formula & space group & case & method & result \\
\hline
F$_4$GdNa & I4$_1$/a & - & GGA-PBE & net magnetic moment μ 1.17 μ_B/atom \\
InGeTe3 & R-3 & - & r²SCAN+rVV10 & mean atomic volume 31.8 A^3/atom \\
Hf3W2Co3B & P63/mcm & - & GGA-PBE & net magnetic moment μ 0.00 μ_B/atom \\
BBeCuS$_4$Zn & I$\bar{4}$ & spin-unpolarized & GGA-PBE & mean atomic volume 15.7 A^3/atom \\
Ca3Ag4Pb2 & P-6m2 & - & r²SCAN & enthalpy of formation -0.39 eV atom⁻¹ \\
Ta3WC3 & R3m & - & r²SCAN+rVV10 & mean atomic volume 11.9 A^3/atom \\
CuK$_2$Sb & Cmcm & - & r²SCAN+rVV10 & enthalpy of formation -0.39 eV atom⁻¹ \\
Ba$_3$Sb & Pm$\bar{3}$m & - & GGA-PBE & mass per unit volume 5.27 g cm⁻³; E$_{hull}$ (compound itself excluded from the hull) 175 meV atom⁻¹; energy of cohesion 2.59 eV atom⁻¹; total DOS at the Fermi energy 1.02 per eV per atom \\
CdGaAlS4 & I-4 & - & HSEsol & enthalpy of formation -0.96 eV atom⁻¹ \\
As$_4$Cs$_2$Mg$_3$Si & C222 & - & HSE06 & calculated direct band gap 1.90 eV \\
BrI$_3$Nb & C2 & - & r²SCAN+rVV10 & mass per unit volume 5.29 g cm⁻³; E$_{hull}$ (compound itself excluded from the hull) 6 meV atom⁻¹; energy of cohesion 3.22 eV atom⁻¹ \\
N$_6$Ta$_2$Ti$_3$ & C2/m & - & r²SCAN & net magnetic moment μ 0.00 μ_B/atom \\
WRu2B & C2/m & - & r²SCAN & mass per unit volume 13.59 g cm⁻³; energy of cohesion 6.91 eV atom⁻¹; total DOS at the Fermi energy 0.50 per eV per atom \\
Ag$_4$BaSe$_2$Te & Cmcm & - & r²SCAN+rVV10 & bulk modulus K 54 GPa \\
HgCdSe2 & P-4m2 & - & r²SCAN+rVV10 & mass per unit volume 6.81 g cm⁻³; E$_{hull}$ (compound itself excluded from the hull) 17 meV atom⁻¹; energy of cohesion 2.34 eV atom⁻¹ \\
RbCaBr3 & Pm-3m & - & r²SCAN+rVV10 & net magnetic moment μ 0.00 μ_B/atom \\